First-principles data

ωB97M-V/SMD//B3LYP-D4 with no outer waters run on Ag(NH3)(H2O)3⁺ (aq), roughly tetrahedral, singlet finished: WBI(Ag–NH3) = 0.27, lowest Ag–O(H2O) WBI = 0.07, largest Ag–water Wiberg bond order = 0.08